monoclinic stannous sulfate (space group P2_1/m, monoclinic)
functional: r2SCAN, of the electrons alone, at long wavelengths
birefringence: 0.078
refractive index: 1.828

triclinic Pb4GeS5 (space group P1, triclinic)
functional: a calculation of effective masses (r2SCAN on HSE06's structure, without spin-orbit coupling)
mean hole mass: 0.69 mₑ
density-of-states mass of the electrons: 0.41 mₑ
electron mass in the lightest direction: 0.24 mₑ
electron mass in the heaviest direction: 0.33 mₑ
electrons' distance to the next band at their edge: 0.86 eV
density-of-states mass of the holes: 1.27 mₑ